Simulation summary

[r2SCAN with HSE06 band edges] cubic perovskite SrSiO3, Sr vacancy: unpaired electron count at charge -1 = 1, unpaired electron count at charge -2 = 0.00
[r2SCAN+rVV10 with HSE06 band edges] CdZnSe2 (P3m1), Se-on-Zn antisite (remark: further charges may be stable): ZPL for capture of a valence-band hole (initial charge state -2) = 1.35 eV, lattice relaxation energy for hole capture by the -2 charge state = 0.53 eV, E_em (radiative h⁺ capture, initial charge -2) = 0.82 eV, FWHM at 300 K of the luminescence from hole capture by a centre of charge -2 = 0.39 eV
[r2SCAN+rVV10] claudetite II (As2O3) (P2_1/c): ΔE_f = -1.29 eV atom⁻¹ [observed: formation enthalpy -312.8 kcal/mol for As4O6, or -1.356 eV/atom (monoclinic, 298 K)]
[DFT-HSE06] (001)-oriented CaReO4Cl·2H2O surface (Cmcm), top layer 2 H, then 2 O, from the bulk band edges: IP = 8.00 eV